Calculated properties

optPBE-vdW run on Hg2Mn2S3Te (Pm) finished: formation energy per atom = -0.24 eV atom⁻¹
r2SCAN+rVV10 run on hexagonal GaBNAs (#187), at 1 GPa finished: V/N = 15.6 A^3/atom
SevenNet-0 (machine-learned potential) run on PdAuAgIn (I-4m2) finished: incompressibility = 112 GPa
optB86b-vdW run on scheelite calcium tungstate, +1.12% shear strain between [110] and [001] finished: calculated band gap = 4.27 eV